PbCdSn2Se4 [P-1], Sb substituting for Pb, 1 in 4; DFT (r2SCAN); lattice constant a 4.176 Å; lattice constant b 7.317 Å; lattice constant c 7.433 Å; mean distance from the doped site to its 6 nearest neighbours 2.931 Å; change in volume per atom -0.971 %
trigonal KPtO₆I [No. 149]; hybrid DFT (HSE06) (remark: doubtful); formation energy -0.67 eV per atom
orthorhombic YMn₄Si₂ [No. 65], neutral antisite silicon on the manganese sublattice (6-fold site), supercell size: 28 atoms; DFT (r2SCAN) (remark: doubtful: the cells may be in different spin or electronic states, so their differences needn't come from the stated change); density of states within about 0.4 eV of the Fermi level 0.575 states/eV per atom; net spin moment of the cell 10.16 μB
hexagonal Ti₄Co₃ [No. 176]; vdW-DF-cx; density of states within about 0.4 eV of the Fermi level 0.710 states/eV per atom